crystal, space group, method, remark, average electron effective mass [m0]
ordered SnSe1.75S0.25, R3m, PBE, doubtful: the gap is so narrow that the bands may be inverted, 0.32
ordered Cs0.5K1.5PdCl4, Fmmm, PBEsol, -, 1.09